Computed values

compound & symmetry & functional & remark & energy of mixing from MnSb2O6 and MnBi2O6 in the P-31m structure [meV/atom] \\
\hline
MnBiSbO6 & P312 & DFT-r2SCAN & doubtful: the cell and its end members may not have kept one structure & 18.05 \\